Calculated properties

gas-phase reaction [V(OEt)4]2 → 2 V(OEt)4
functional: PBE0-D3(BJ)
remark: not checked against measurements; a ground state's spin is unsure
dissociation enthalpy at 298 K: 106.6 kJ/mol
reaction entropy at 298 K and 1 bar: 257 J/(mol K)

Ni(acac)2 adsorbed on bare NiSi(010), in the setting Pnma, whose b is the shortest axis, undissociated, 0.44 molecules/nm²
functional: rev-vdW-DF2
remark: the thin slab distorts; the surface is metastable, as it has a lower form
shortest bond from adsorbate O to surface Si: 1.74 Å

hydroxylated α-cristobalite SiO2(101) (single silanols, 4.9 OH/nm²), C atom (in C6H17N2OZr; bonded to 3 H and N; C-N 1.45 Å) of the adsorbed product of the step O-Zr(NEtMe)3* + H2O → O-Zr(NEtMe)2(OH)* + HNEtMe (earlier: Zr(NEtMe)4 binds at O-H and loses NEtMe as HNEtMe), areal coverage of 0.61 per square nanometer
functional: HSE06 ΔSCF on r2SCAN+rVV10 geometries
remark: its lab check passed, but had no case like this; the product may have lower forms
core-level C 1s binding energy (from the vacuum level of the adsorbate-free surface, calibrated to one measured line): 291.15 eV

Ta (space group Im-3m), free-standing 0.79 nm diameter [100] nanowire, 9 atoms per repeat
functional: r²SCAN
share of the bulk's bonds lost in the ideal cut (bonds of up to 3.44 Å): 35 %
share of undercoordinated atoms in the ideal cut: 89 %

HfO2 (space group Pca21), Lu on Hf's site, net spin 2 μB at charge +1 and 1 μB at charge 0
functional: HSE06
remark: the same atoms are lower as another defect
mass-weighted displacement ΔQ between the charge states (+1/0): 3.27 amu^½ Å
largest displacement of an atom between the charge states (+1/0): 0.18 Å

TaN (space group P-6m2), randomly placed Al atoms on Ta sites, 5.9 per 100 lattice sites, or 12% of the Ta sites
functional: PBEsol
shortest distance from Al to the nearest Al: 2.71 Å
shortest distance from Al to the nearest Ta: 2.78 Å
shortest distance from Al to the nearest N: 2.03 Å
shortest distance from Ta to the nearest Ta: 2.82 Å
shortest distance from Ta to the nearest N: 2.15 Å
shortest distance from N to the nearest N: 2.67 Å

2H-MoTe2 (monolayer, free-standing), defect: NH_Te
functional: dielectric-dependent range-separated hybrid r2SCAN
remark: a charge is only barely stable
most stable charge with Fermi level in mid gap: 0.00 e
highest stable charge: 0.00 e
lowest stable charge: -1 e

amorphous MoO3 slab with a surface OH density of 4.1 per nm², modeling the native oxide on molybdenum, reaction O-H* + Mo(NtBu)2(NMe2)2 → O-Mo(NtBu)(NHtBu)(NMe2)2* (Mo(NtBu)2(NMe2)2 = bis(tert-butylimido)bis(dimethylamido)molybdenum), cell footprint 1.46 nm²
functional: r2SCAN+rVV10
remark: one patch of a glass that a learned potential made
H-N distance at the transition state (a bond that the reaction forms): 1.28 Å
Mo-O distance at the transition state (a bond that the reaction forms): 2.06 Å
O-H distance at the transition state (a bond that the reaction breaks): 1.22 Å
lower bound on the transition state's imaginary frequency: 946 cm-1

tetragonal P42/nmc Hf0.5Zr0.5O2, coherent with the (001) plane of the polar phase at -3% biaxial strain, in its own most stable orientation, one SQS supercell (Hf16Zr16O64)
functional: LDA
remark: the same calculation in r2SCAN+rVV10 missed its lab check
energy relative to the polar Pca21 film: 1.0 meV per formula unit

Al2Me6 adsorbed on bare Cu(111), undissociated, 1.14 molecules/nm²
functional: r2SCAN+rVV10
deformation energy of the surface: 0.01 eV
deformation energy of the adsorbate: 0.02 eV
interaction energy of the deformed adsorbate and surface: -0.75 eV
nonlocal dispersion term of the adsorption energy: -0.54 eV

BN (space group F-43m), C on B's site next to interstitial H, charge 0, atom: N with 1 C at 1.48 Å and 3 B at 1.53 to 1.60 Å, 1.5 Å from the defect
functional: HSE06 ΔSCF on r2SCAN geometries
remark: such values missed their lab check
core-level N 1s binding-energy shift (relative to the perfect crystal): 0.94 eV

Rh/Rh(111), single adatom at a B-type step with alternating Rh and Si edge atoms
functional: transition-state theory on PBEsol
remark: the same calculation in r2SCAN+rVV10 missed its lab check on barriers; the added element's arrangement is assumed; the prefactor is assumed, and may be tenfold off
rate per path of descending the step by exchange (25 °C): 2.8e+08 s⁻¹
rate per path of descending the step by exchange (100 °C): 1.7e+09 s⁻¹
rate per path of descending the step by exchange (250 °C): 1.3e+10 s⁻¹
rate per path of descending the step by exchange (400 °C): 4.2e+10 s⁻¹

gas-phase dissociation InMeEt → InEt + CH3
functional: CCSD(T)//ωB97X-D3(BJ)
remark: not checked against measurements
bond dissociation energy at 0 K: 1.08 eV

P63mc ZnO containing 1.2×10²¹ cm⁻³ of Mg_Zn substitutional defects (2.78% of Zn sites), non-SOC calculation, ordered array of neutral impurities, host at its undoped r2SCAN lattice constants
functional: r²SCAN
remark: the same calculation in HSE06 missed its lab check
computed change in the band gap on doping (between the host-like band edges): 0.065 eV

unmodified β-Ga2O3(010) surface, reaction Ga* + BBr3(g) → [1 B in Ga's place]* + GaBr3(g) at a top Ga atom (originally bonded to 3 O), simulation cell with a 1.37 nm² cross-section parallel to the surface
functional: HSE06-D3(BJ)//r2SCAN+rVV10
remark: not checked against measurements; the surface is metastable, as it has a lower form
reaction energy of the conversion: -3.06 eV

the gas-phase ion-pair formation e⁻ + SiH3(SH) → SiH2(SH)⁺ + H⁻ + e⁻
functional: r2SCAN-D4//ωB97X-D3(BJ)
remark: not checked against measurements
thermochemical threshold energy at 0 K: 10.39 eV

underdense amorphous InGaZnO4 of density 5.53 g/cm³, In atom (bonded to 6 O at 2.12 to 2.28 Å), defect-free, melt-quenched sample 2
functional: LAK on r2SCAN geometries
remark: such values missed their lab check, which had only other elements; a learned potential made the glass
quadrupole coupling C_Q of ¹¹⁵In: -122 MHz

alpha-aluminum(III) oxide, point defect Fe_{i}, charge +3, spin 1/2, about Ci symmetry, nucleus: Al with 6 O at 1.80 to 2.10 Å, 2.85 Å from the atom with the most spin, mean of 2 alike, the lower in isotropic coupling's size of 2 such
functional: r2SCAN on HSE06 geometries
quadrupole coupling eQVzz/h of ²⁷Al: -2.85 MHz
net spin on the atom (in its Voronoi cell): 0.001 electrons

amorphous In-Ga-Zn oxide (In:Ga:Zn = 2:1:1), In atom (neighbours O at 2.06, 2.09, 2.13, 2.23 and 2.26 Å; nearest metal Ga at 3.04 Å; 2.41 Å from the defect) at an O vacancy (charge +1; the missing O was bonded to 3 In and 1 Zn; nearest metals In at 1.9 Å, Zn at 2.2 Å, In at 2.3 Å, In at 2.4 Å and Ga at 3.3 Å)
functional: LAK on r2SCAN geometries
remark: a learned potential made the glass; this form is never the stable one in HSE06
net s spin on the atom (in its PAW sphere): 0.017 electrons
net p spin on the atom (in its PAW sphere): 0.018 electrons
net d spin on the atom (in its PAW sphere): 0.011 electrons

CoSb2 (cobalt diantimonide) (space group Pnnm, #58), DFT-r2SCAN optimised structure, c_0 < a_0 < b_0
functional: r2SCAN + SOC + Boltzmann transport with a constant relaxation time
remark: the same calculation in r2SCAN missed its lab check on Hall coefficients for a constant mean free path; a component's sign depends on the scattering that is assumed; so anisotropic that a polycrystal's value can lie far from the mean
ordinary weak-field Hall coefficient at 295 K (negative if electron-like) (field along a): -1.76 ×10⁻¹⁰ m³/C
ordinary weak-field Hall coefficient at 295 K (negative if electron-like) (field along b): -1.81 ×10⁻¹⁰ m³/C
ordinary weak-field Hall coefficient at 295 K (negative if electron-like) (field along c): 7.07 ×10⁻¹⁰ m³/C
ordinary weak-field Hall coefficient at 295 K (negative if electron-like) (averaged over directions): 1.17 ×10⁻¹⁰ m³/C

amorphous indium zinc oxide with an atomic In:Zn ratio of 2:1, In atom (bonded to 6 O; 2.81 Å from the defect) at an O vacancy holding one H (charge -1; as H on metal; the missing O was bonded to 3 In and 1 Zn; nearest metals Zn at 1.8 Å, In at 1.8 Å, In at 2.2 Å, Zn at 2.9 Å and In at 3.2 Å)
functional: r²SCAN
remark: such values missed their lab check, which had only other elements; a learned potential made the glass; it may ionize in a larger cell; metals trap two of the electrons, and in HSE06 such forms are almost never as stable as charge +1; the sign means little, as η is near 1
quadrupole coupling C_Q of ¹¹⁵In: 255 MHz
field-gradient asymmetry η: 0.95

3C-carborundum, point defect O_{C}, 3C polytype, charge +1, spin 1/2, about Td symmetry, nucleus: O with 4 Si at 1.99 to 2.02 Å, part of the defect, 1.99 Å from the atom with the most spin
functional: HSE06
remark: the cell is far too small for this state
principal ¹⁷O hyperfine value (smallest in size): -117 MHz
principal ¹⁷O hyperfine value (middle in size): -117 MHz
principal ¹⁷O hyperfine value (largest in size): -117 MHz
core-polarization part of the isotropic ¹⁷O hyperfine coupling: -3.27 MHz

a free-standing (010) film of 7 cation layers cut from polar orthorhombic (Pca21) ZrO2, polar axis c, bare
functional: r2SCAN+rVV10
remark: not checked against measurements; the k-mesh can miss a band edge
electron affinity (from the bulk band edge, face with the higher vacuum level): 3.31 eV
electron affinity (from the bulk band edge, face with the lower vacuum level): 3.18 eV

BPSG oxide with atomic ratios B/Si = 3/14 and P/Si = 2/14 (simulation cell Si28B6P4O75), reaction B-O + HF → B-F + H-O of one molecule with one B-O bond, at a representative 1.36 Å B–O bond, attacked B coordinated by 3 O, leaving O by 1 B and 1 Si, B–O–Si angle 127°
functional: PBE0-D3(BJ) on r2SCAN+rVV10 geometries
remark: the same calculation in r2SCAN+rVV10 missed its lab check on reaction energies; the glass is a bond-switching model; the attacked bond doesn't fully break
reaction energy (from the free gas and the empty glass, negative if favourable): -0.23 eV